When CuZn3Ga2 (space group No. 123) is calculated with r²SCAN, the spin polarisation of the current, negative for the minority spin is 0.00 %, the lowest plasma frequency of any direction is 8.97 eV, the highest plasma frequency of any direction is 10.68 eV, the resistivity times mean free path is 7.0 10⁻¹⁶ Ω m², the resistivity times mean free path, along the best axis is 6.4 10⁻¹⁶ Ω m² and the resistivity times mean free path, along the worst axis is 8.6 10⁻¹⁶ Ω m².
We ran r²SCAN on Ti3Cu (space group Pm-3n) and found that its spin polarisation of the current, negative for the minority spin is 0.00 %, its lowest plasma frequency of any direction is 2.14 eV, its highest plasma frequency of any direction is 2.14 eV, its resistivity times mean free path is 18.0 10⁻¹⁶ Ω m², its resistivity times mean free path, along the best axis is 18.0 10⁻¹⁶ Ω m² and its resistivity times mean free path, along the worst axis is 18.0 10⁻¹⁶ Ω m².
We ran r²SCAN on SrAuIn4 (space group Cmcm) and found that its spin polarisation of the current, negative for the minority spin is 0.00 %, its lowest plasma frequency of any direction is 4.33 eV, its highest plasma frequency of any direction is 5.07 eV, its resistivity times mean free path is 21.2 10⁻¹⁶ Ω m², its resistivity times mean free path, along the best axis is 19.1 10⁻¹⁶ Ω m² and its resistivity times mean free path, along the worst axis is 23.5 10⁻¹⁶ Ω m².
When PtAu4 (space group No. 166) is calculated with r²SCAN, the spin polarisation of the current, negative for the minority spin is 0.00 %, the lowest plasma frequency of any direction is 6.79 eV, the highest plasma frequency of any direction is 7.65 eV, the resistivity times mean free path is 9.3 10⁻¹⁶ Ω m², the resistivity times mean free path, along the best axis is 8.4 10⁻¹⁶ Ω m² and the resistivity times mean free path, along the worst axis is 12.0 10⁻¹⁶ Ω m².
When Lu2SbSe (space group R-3m) is calculated with r²SCAN+rVV10, the spin polarisation of the current, negative for the minority spin is 0.00 %, the root-mean-square Fermi velocity is 7.33 10⁵ m/s, the lowest plasma frequency of any direction is 4.39 eV, the resistivity times mean free path is 18.4 10⁻¹⁶ Ω m², the resistivity times mean free path, along the best axis is 18.0 10⁻¹⁶ Ω m² and the resistivity times mean free path, along the worst axis is 19.0 10⁻¹⁶ Ω m².
We ran r²SCAN+rVV10 on Ga2SnBi2 (space group No. 139) and found that its spin polarisation of the current, negative for the minority spin is 0.00 %, its root-mean-square Fermi velocity is 11.56 10⁵ m/s, its lowest plasma frequency of any direction is 7.07 eV, its resistivity times mean free path is 10.2 10⁻¹⁶ Ω m², its resistivity times mean free path, along the best axis is 9.5 10⁻¹⁶ Ω m² and its resistivity times mean free path, along the worst axis is 12.2 10⁻¹⁶ Ω m².
We ran r²SCAN+rVV10 on In4As3Te (space group No. 121) and found that its spin polarisation of the current, negative for the minority spin is 0.00 %, its root-mean-square Fermi velocity is 7.05 10⁵ m/s, its lowest plasma frequency of any direction is 3.28 eV, its resistivity times mean free path is 29.0 10⁻¹⁶ Ω m², its resistivity times mean free path, along the best axis is 28.0 10⁻¹⁶ Ω m² and its resistivity times mean free path, along the worst axis is 31.2 10⁻¹⁶ Ω m².
We ran r²SCAN on γ-molybdenum monocarbide and found that its spin polarisation of the current, negative for the minority spin is 0.00 %, its lowest plasma frequency of any direction is 3.90 eV, its highest plasma frequency of any direction is 4.39 eV, its resistivity times mean free path is 17.2 10⁻¹⁶ Ω m², its resistivity times mean free path, along the best axis is 15.9 10⁻¹⁶ Ω m² and its resistivity times mean free path, along the worst axis is 20.6 10⁻¹⁶ Ω m².
When YB4 (yttrium tetraboride) (space group No. 127) is calculated with r²SCAN, the spin polarisation of the current, negative for the minority spin is 0.00 %, the lowest plasma frequency of any direction is 2.92 eV, the highest plasma frequency of any direction is 4.04 eV, the resistivity times mean free path is 31.0 10⁻¹⁶ Ω m², the resistivity times mean free path, along the best axis is 21.3 10⁻¹⁶ Ω m² and the resistivity times mean free path, along the worst axis is 40.1 10⁻¹⁶ Ω m².
We ran r²SCAN on AgZn2Al (space group R-3m) and found that its spin polarisation of the current, negative for the minority spin is 0.00 %, its lowest plasma frequency of any direction is 7.50 eV, its highest plasma frequency of any direction is 8.53 eV, its resistivity times mean free path is 9.2 10⁻¹⁶ Ω m², its resistivity times mean free path, along the best axis is 8.4 10⁻¹⁶ Ω m² and its resistivity times mean free path, along the worst axis is 11.3 10⁻¹⁶ Ω m².
When Ta4WRu (space group No. 65) is calculated with r²SCAN, the spin polarisation of the current, negative for the minority spin is 0.00 %, the lowest plasma frequency of any direction is 4.31 eV, the highest plasma frequency of any direction is 5.89 eV, the resistivity times mean free path is 13.0 10⁻¹⁶ Ω m², the resistivity times mean free path, along the best axis is 10.8 10⁻¹⁶ Ω m² and the resistivity times mean free path, along the worst axis is 19.3 10⁻¹⁶ Ω m².
When Cu2Ge2AsP3 (space group No. 31) is calculated with r²SCAN, the spin polarisation of the current, negative for the minority spin is 0.00 %, the lowest plasma frequency of any direction is 3.23 eV, the highest plasma frequency of any direction is 4.45 eV, the resistivity times mean free path is 20.9 10⁻¹⁶ Ω m², the resistivity times mean free path, along the best axis is 14.4 10⁻¹⁶ Ω m² and the resistivity times mean free path, along the worst axis is 28.0 10⁻¹⁶ Ω m².
When BaNb3O6 (space group No. 182) is calculated with r²SCAN, the spin polarisation of the current, negative for the minority spin is 0.00 %, the lowest plasma frequency of any direction is 0.14 eV, the highest plasma frequency of any direction is 2.44 eV, the resistivity times mean free path is 41.4 10⁻¹⁶ Ω m², the resistivity times mean free path, along the best axis is 27.7 10⁻¹⁶ Ω m² and the root-mean-square Fermi velocity is 2.94 10⁵ m/s.
We ran r²SCAN+rVV10 on Sc4Se3S2 (space group No. 12) and found that its spin polarisation of the current, negative for the minority spin is 0.00 %, its root-mean-square Fermi velocity is 4.64 10⁵ m/s, its lowest plasma frequency of any direction is 2.92 eV, its resistivity times mean free path is 22.6 10⁻¹⁶ Ω m², its resistivity times mean free path, along the best axis is 20.9 10⁻¹⁶ Ω m² and its resistivity times mean free path, along the worst axis is 26.0 10⁻¹⁶ Ω m².
When Na7CN2 (space group No. 166) is calculated with r²SCAN, the spin polarisation of the current, negative for the minority spin is 0.00 %, the lowest plasma frequency of any direction is 0.08 eV, the highest plasma frequency of any direction is 5.00 eV, the resistivity times mean free path is 26.1 10⁻¹⁶ Ω m², the resistivity times mean free path, along the best axis is 17.4 10⁻¹⁶ Ω m² and the root-mean-square Fermi velocity is 8.57 10⁵ m/s.
We ran r²SCAN+rVV10 on Tb3HfS6 (space group No. 58) and found that its spin polarisation of the current, negative for the minority spin is 0.00 %, its root-mean-square Fermi velocity is 4.05 10⁵ m/s, its lowest plasma frequency of any direction is 0.82 eV, its resistivity times mean free path is 61.5 10⁻¹⁶ Ω m², its resistivity times mean free path, along the best axis is 24.5 10⁻¹⁶ Ω m² and its resistivity times mean free path, along the worst axis is 256.6 10⁻¹⁶ Ω m².